Simulation summary

Crystal	System	Theory	Remark	Activation energy relative to the separately adsorbed reactants [eV]
the reaction Al(CH3)* + H* → Al* + CH4* on Mo(111)	-	r²SCAN+rVV10//rev-vdW-DF2	the same calculation in rev-vdW-DF2 missed its lab check	0.94
cyclo[CCH(O)CH₂CH₂CHCH](ads) + O(ads) → cyclo[CCH(O)CH₂CHCHCH](ads) + OH(ads) on Ru(101̄1)	-	rev-vdW-DF2	this method missed its lab check	1.45
reaction Ir(C2H4)2(Cp)* + O* → Ir(C2H4)2* + cyclo[CH(O)CHCHCHCH]* on Ir(211)	-	optB88-vdW//rev-vdW-DF2	the same calculation in rev-vdW-DF2 missed its lab check; only an estimate, as no saddle converged	1.07
chlorine-assisted abstraction Si₂H₆* + Cl* → SiH₃SiH₂* + HCl* on Rh(111) precovered with 6.0 Cl per nm²	supercell area of 1.01 nm²	optB88-vdW//rev-vdW-DF2	the same calculation in rev-vdW-DF2 missed its lab check on clean surfaces' barriers; it may split as it lands; the path may rise further; only an estimate, as no saddle converged	0.28
hydrogenation of hfac* by CH₃CH₂OH* to hfacH* and CH₃CH₂O* on Cu(111)	Hhfac: hexafluoroacetylacetone (enol), hfac: hexafluoroacetylacetonate	r²SCAN+rVV10//rev-vdW-DF2	the same calculation in rev-vdW-DF2 missed its lab check; a lower minimum lies just before the saddle	0.26
surface reaction CH₃CH(CH₃)NCH(ads) + O(ads) → CH₃CH(CH₃)NC(ads) + OH(ads) on Ni(111)	-	optB88-vdW//rev-vdW-DF2	the same calculation in rev-vdW-DF2 missed its lab check	1.34
step HF* + O* → OH* + F* on the (110) facet of W	-	r²SCAN+rVV10//rev-vdW-DF2	the same calculation in rev-vdW-DF2 missed its lab check	0.00
reaction Sc(Cp)* + H* → Sc* + CpH* on Al/Sc-terminated Al3Sc(111)	-	RPBE//rev-vdW-DF2	the saddle is only one stage's, and another may be higher; DFT didn't follow the whole path	3.09
Langmuir–Hinshelwood reaction of Ta(NH)Cl₄* with H* yielding Ta(NH)Cl₃* and HCl* on N-terminated epsilon-TaN(101̄1)	-	optB88-vdW//rev-vdW-DF2	the same calculation in rev-vdW-DF2 missed its lab check; a bond is so stretched that an adsorbate may be little more than its pieces; the barrier may be far too high, as the path may not begin at the reactant's lowest pose; only an estimate, as no saddle converged; a reactant or product has no intact minimum	2.48
Al(CH₃)₂Cl₂* + RuCl₃* → Ru(CH₃)Cl₃* + Al(CH₃)Cl₂* step on the (100) surface of RuAl with Al termination	-	rev-vdW-DF2	this method missed its lab check; a bond is so stretched that an adsorbate may be little more than its pieces; the barrier may be far too high, as the path may not begin at the reactant's lowest pose; only an estimate, as no saddle converged	1.00